Simulation summary

Mo(OH)N* dissociation to MoN* + OH* on β-Mo2N(001) (Mo/N termination) | RPBE//rev-vdW-DF2 | activation energy from the adsorbed reactant: 1.45 eV
bare Co(0001), ordered monolayer of the phosphonic acid C12H27O3P (R-PO(OH)2 → RPO3H* + ½ H2, R = dodecyl), 4.76 molecules per nm², 1 per cell | optB88-vdW on rev-vdW-DF2 geometries (remark: not checked against measurements) | SAM formation energy per molecule vs the unfunctionalized surface and gas-phase precursor (negative if exothermic): -3.07 eV
Cu single atom on defective free-standing 1H-MoSe2 monolayer with a seven-atom vacancy (1 Mo + its 6 Se neighbours), adatom binding site, substrate supercell of 74 atoms | HSE06+rVV10 on r2SCAN+rVV10 geometries (remark: the spin state depends on the k-mesh) | HOMO energy relative to the vacuum level on the atom's side: -5.74 eV | lowest unoccupied level relative to vacuum on the atom side: -5.17 eV
low-density amorphous structure of InGaZnO4 at 5.24 grams per cubic centimetre, In atom (neighbours O at 2.05, 2.09, 2.10 and 2.16 Å; H at 1.97 Å; nearest metal Ga at 2.94 Å; 1.97 Å from the defect) at an O vacancy holding one H (charge 0; as H on metal; the missing O was bonded to 1 Ga and 2 Zn; nearest metals Ga at 1.7 Å, Zn at 1.8 Å, Zn at 1.8 Å, In at 3.1 Å and Zn at 3.5 Å) | LAK on r2SCAN geometries (remark: a learned potential made the glass; it may ionize in a larger cell; this form is never the stable one in HSE06) | site-projected s spin magnetisation (PAW sphere): 0.014 electrons | on-site p spin magnetisation within the PAW radius: 0.020 electrons | d-orbital spin population in the atom's PAW sphere: 0.006 electrons
O/β-Si3N4(0001) (bare surface), surface concentration 0.67E14 cm-2 | ωB97M-V//r2SCAN+rVV10 (remark: not checked against measurements; the surface is metastable, as it has a lower form; a bond of the surface opens) | adsorbate binding energy E_b (more negative = stronger binding): -4.39 eV | E(adsorbate/surface) − E(surface) − ½E(O2): -1.72 eV
aqueous half-reaction [RuF4(H2O)2]⁻ + e⁻ ⇌ [RuF4(H2O)2]²⁻ | LC-ωPBE-D3(BJ)/SMD//B3LYP-D4 with no outer waters and a literature proton hydration energy (remark: the same calculation in ωB97M-V/SMD missed its lab check; the method's mean absolute error on like measurements is 0.44 V) | E° vs SHE: -1.50 V
the reaction SiBr* + H* → HBr* + Si* on Si-terminated hexagonal MoSi2(10-11) | optB88-vdW//rev-vdW-DF2 (remark: not checked against measurements) | surface reaction energy ΔE, each adsorbate in its own cell: 1.33 eV
the reaction I2* → 2 I* on Al/Ir-terminated IrAl(110) | RPBE//rev-vdW-DF2 (remark: no saddle, as the path falls straight to the products; a reactant or product has no intact minimum) | E_max of the proposed path vs. gas-phase reactant: -0.57 eV
AlN(0001) with a mixed 3:1 NH2:NH3 termination, one group on every top Al atom, reaction N-H* + Ru(dmbd)(CO)3 → N-Ru(CO)3(dmbd·H)* (Ru(dmbd)(CO)3 = tricarbonyl(2,3-dimethylbutadiene)ruthenium), slab cell with a surface area of 1.00 nm² | rev-vdW-DF2//r2SCAN+rVV10 (remark: r2SCAN+rVV10 missed its lab check on barriers; the polar slab has an unscreened field) | E_a from the adsorbed state: 2.60 eV | apparent barrier (transition state vs. separated reactants): 2.04 eV
the reaction Ru(cod)(CO)3(g) + 11 O2(g) → Ru(s) + 8 CO2(g) + 3 CO(g) + 6 H2O(g), cod: 1,5-cyclooctadiene | rev-vdW-DF2 (remark: this method missed its lab check, putting depositions too far uphill) | reaction energy without zero-point or thermal corrections: -43.11 eV | Gibbs reaction energy at 200 °C, all gases at 1 bar each: -46.47 eV | Gibbs reaction energy at 300 °C, all gases at 1 bar each: -47.18 eV | Gibbs reaction energy at 400 °C, all gases at 1 bar each: -47.89 eV
alpha-quartz SiO2 (space group P3221), As on O's site, net spin 1 μB at charge 0 and 0 μB at charge -1 | DD-r2SCAN (remark: a lower state was found; such values missed their lab check) | vertical luminescence energy for conduction-band electron capture, initial defect charge 0: 2.64 eV | vertical defect-to-conduction-band transition energy, initial charge -1: 4.62 eV | vertical emission energy for radiative capture of a hole by the defect in charge state -1: 5.96 eV | vertical photoionization energy for hole emission from charge state 0: 7.94 eV
Al(C2H5)3F adsorbed on Al-terminated Al3Ti(110) | r2SCAN+rVV10//rev-vdW-DF2 (remark: the same calculation in rev-vdW-DF2 missed its lab check) | E_form using solid Al and CH4, HF and H2 gases as references: 1.85 eV
boron nitride (space group F-43m), vanadium substituting for boron, most stable configuration of each charge state | DD-r2SCAN (remark: not checked against measurements) | lowest principal value of the elastic dipole tensor for q = -1, E_F = E_VBM (positive = expansive): 29.4 eV | intermediate principal double-force moment of the defect (elastic dipole, positive = expansive), charge -1, Fermi level at the top of the valence band: 29.4 eV | largest principal value of the elastic dipole tensor in charge state -1 with the Fermi level at the VBM (positive for lattice expansion): 36.6 eV
amorphous InGaZnO_x (In/Ga/Zn molar ratio 1/2/1), Ga atom (bonded to 5 O; 3.10 Å from the defect) at interstitial H (charge -1; as H on metal; nearest metals Ga at 1.5 Å, Ga at 2.7 Å, In at 2.8 Å, Ga at 3.0 Å and Ga at 3.0 Å) | r2SCAN meta-GGA (remark: not checked against measurements; a learned potential made the glass; usually not the lowest form at this charge; includes a lasting rearrangement of the glass; without the cell's charged background, about 0.2 eV higher per unit of positive charge; with the core hole its sign may differ) | Ga 1s binding energy shift in the initial-state approximation, relative to the Ga mean in the pristine film: -0.13 eV | initial-state chemical shift of the Ga 1s XPS binding energy from the same atom's defect-free value: -0.19 eV
Rh (space group Fm-3m), Pd on Rh's site at the intrinsic stacking fault on (111) | r2SCAN meta-GGA | Bader charge on Pd at the site closest to the fault plane: -0.09 e | d_min(Pd–X) at the site nearest the fault plane, X = any neighboring atom: 2.706 Å | Bader charge of Pd far from the fault: -0.09 e | shortest bond length of Pd in the bulk-like region away from the fault: 2.708 Å | relaxation volume Ω_rel in the bulk-like region distant from the fault: 1.1 Å³
diamond cubic elemental silicon, substitutional gold atom next to a substitutional antimony atom, net spin moment: 1 μB for charge +1, 2 μB for charge 0 | HSE06 hybrid DFT (remark: the spin is unsure) | (+/0) charge transition level above the VBM: 0.29 eV | (+/0) charge transition level below the CBM: 0.85 eV
bare Mo(110), ordered monolayer of the thiol C18H38S (R-SH → RS* + ½ H2, R = octadecyl), 3.58 molecules per nm², 1 per cell | BEEF-vdW on rev-vdW-DF2 geometries (remark: not checked against measurements) | SAM formation energy per molecule vs the unfunctionalized surface and gas-phase precursor (negative if exothermic): -3.43 eV | φ (uncoated substrate): 4.79 eV
monoclinic hafnium dioxide, tantalum substituting for hafnium, net spin moment: 1 μB for charge 0, 2 μB for charge -1 | HSE06 hybrid DFT (remark: the host also self-traps holes; such energies were too low in their lab check) | vertical emission energy for radiative capture of a hole by the defect in charge state -1: 4.36 eV
gas-phase dissociative ionization e⁻ + Ti(OEt)3 → Ti(OEt)2 + OEt⁺ (rearranged) + 2 e⁻ | ωB97M-V//ωB97X-D3(BJ) (remark: not checked against measurements) | E_th (thermochemical, 0 K): 10.81 eV
amorphous InGaZnO_x (In/Ga/Zn molar ratio 1/3/2), O atom (bonded to 1 In, 1 Ga and 1 Zn; to 1 In, 1 Ga and 2 Zn without the defect; 1.61 Å from the defect) at interstitial H (charge +1; as a hydroxyl; nearest metals Zn at 2.2 Å, Zn at 2.4 Å, Ga at 2.4 Å, Zn at 2.5 Å and Zn at 2.5 Å) | r2SCAN meta-GGA (remark: not checked against measurements; a learned potential made the glass; without the cell's charged background, about 0.2 eV higher per unit of positive charge; with the core hole its sign may differ) | O 1s binding energy shift in the initial-state approximation, relative to the O mean in the pristine film: -0.08 eV | initial-state chemical shift of the O 1s XPS binding energy from the same atom's defect-free value: -0.51 eV
Cu (111), bare, reaction C8H17S* → C8H17* + S* at a full inhibitor layer of 1-octanethiol (bound by OctSH → C8H17S* + ½ H2; 6.1 per nm²), slab cell with a surface area of 1.48 nm² | r2SCAN+rVV10 (remark: this method missed its lab check on layers' densities and losses) | barrier height: 1.56 eV
α-tin(II) oxide (space group P4/nmm), interstitial boron, atoms exchanged with reservoirs of the pure elements | HSE06 hybrid DFT (remark: an unsure finite-size correction; a lower state may be missing; not checked against measurements) | midgap formation energy: 1.42 eV | thermodynamically stable charge state at E_F = E_VBM + E_g/2: 1 e | energy of formation for net charge +1 with the electron chemical potential at the VBM: 1.25 eV
amorphous Ta2O5 with 4.7 OH/nm², reaction C4H10O3P* + H2O → BuPO3H2 + OH* at a full inhibitor layer of butylphosphonic acid (bound by BuPO3H2 + OH* → PC4H10O3* + H2O; 4.7 per nm²), A = 1.27 nm², P = 10 Pa | transition-state theory on optB88-vdW//r2SCAN+rVV10 (remark: r2SCAN+rVV10 missed its lab check on layers' densities and losses; a higher saddle may lie on the way; no saddle was found; one patch of a glass that a learned potential made; the barrier from the intact adsorbed state is unknown; the reference surface relaxed to a lower form; the slab has a lower form) | log10 γ (γ = reaction probability per collision) at 250 °C: -9.5
hydroxyl-terminated α-Al2O3(0001) (15.3 μ-OH/nm²), band of the O-H stretch of hydrogen-bonded OH bonded to two Al (2 modes per cell) at the reacting site before the step O-H* + MoOCl4 → O-MoOCl3* + HCl, A_cell = 1.4 nm² | DFT (PBEsol) (remark: not checked against measurements; rough, from few k-points) | IR intensity per cell summed over both in-plane directions: 1400 km/mol
Al3Y (space group P63/mmc), Al-Y divacancy | DFT (PBEsol) (remark: the same calculation in r2SCAN missed its lab check on diffusion in compounds; a lower path may exist) | migration barrier in the basal plane: 2.31 eV | activation energy for diffusion in the basal plane (formation + migration), stoichiometric crystal at 300 °C: 5.72 eV | activation energy for basal migration, measured from the lowest-lying metastable configuration on the path: 2.24 eV | migration barrier along c: 1.63 eV | c-axis diffusion activation energy Q, E_f + E_m, stoichiometric composition at 300 °C: 5.05 eV | c-direction migration barrier E_m (reference: lowest metastable intermediate on the path): 1.57 eV
amorphous Ga-Zn oxide (Ga:Zn = 1:5), Zn atom (bonded to 4 O; 3.80 Å from the defect) at interstitial H (charge -1; as H on metal; nearest metals Zn at 1.6 Å, Zn at 1.7 Å, Zn at 3.2 Å, Zn at 3.2 Å and Zn at 3.2 Å) | r2SCAN meta-GGA (remark: such values missed their lab check; a learned potential made the glass; usually not the lowest form at this charge) | ⁶⁷Zn NQCC (C_Q): 21.9 MHz | η (EFG): 0.62
N adatom layer on the Si-terminated (111) face of C54-type TiSi2, lateral cell area: 1.36 nm² | RPBE//rev-vdW-DF2 (remark: not checked against measurements) | E_f per adsorbate at 0.7 nm⁻² (average, referenced to N2(g)): -0.70 eV | E_f per adsorbate at 2.2 nm⁻² (average, referenced to N2(g)): -0.80 eV | E_f per adsorbate at 4.4 nm⁻² (average, referenced to N2(g)): -0.83 eV
TiN(100) (clean surface), F atom (bonded to Mo; 2.7 Å above the adsorbate-free surface's top heavy atom) of intact adsorbed MoF6, areal coverage of 0.86 per square nanometer | r2SCAN+rVV10 | F-Mo bond distance: 1.90 Å
O2 as a molecular interstitial in an amorphous oxide with cation composition In:Zn = 1:3, at a site beside a void where it rests at charge 0 as a triplet O2 molecule, with O bonded to Zn at 2.36 Å, and O bonded to Zn at 2.31 Å | HISS (remark: a learned potential made the glass; not checked against measurements, and a related check on crystals missed; one site in one model) | (−/2−) charge transition level below the CBM: 1.02 eV
gold (space group Fm-3m), freestanding (111) thin film (t = 0.95 nm), 4-layer slab at 300 K, current in the [10-1] direction | RPBE on rescaled r2SCAN geometries (remark: not checked against measurements) | G_ball/W (ΔE_F = -0.2 eV): 11.0 G₀/nm | G_ball/W (ΔE_F = -0.1 eV): 11.1 G₀/nm | G_ball/W (ΔE_F = +0.1 eV): 11.7 G₀/nm | G_ball/W (ΔE_F = +0.2 eV): 11.7 G₀/nm
added Rh atom in a-Ni55W45, inserted into the largest voids, then relaxed, average over sites | RPBE on r2SCAN geometries (remark: not checked against measurements; a learned potential made the glass; other atoms move most in some hops; some hops don't start from their lowest state) | solution energy at the saddle point of the lowest-barrier hop, relative to bulk Rh: 1.71 eV
orthorhombic Pca2_1 Hf0.5Zr0.5O2 with La and Ge on 12.5% and 6.25% of the cation sites and compensating V_O on 3.12% of the O sites, 0 GPa, Hf13Zr13La4Ge2O62 quasirandom supercell, single configuration, single domain, 1-axis on the long axis, 3-axis on the polarization vector as defined from cubic fluorite | HSE06 hybrid DFT (remark: not checked against measurements; the polar phase is strongly distorted) | second-order elastic constant C11: 277 GPa | second-order elastic constant C22: 342 GPa | second-order elastic constant C33: 332 GPa | second-order elastic constant C23: 120 GPa | second-order elastic constant C13: 86 GPa | second-order elastic constant C12: 118 GPa